When a regular Si-Si bond with added F near the interface of Si4O5N2 on Si(001) (0.1 Å into the amorphous Si4O5N2 from interface 2) is calculated with HSE06 hybrid DFT (remark: one site in one model; a lower state of another sort isn't counted; its depth differs with its charge; not checked against measurements), the F binding energy referenced to an interstitial site 5.3 Å inside the Si (Fermi level at the center of the Si bandgap, positive if favorable) is 0.81 eV.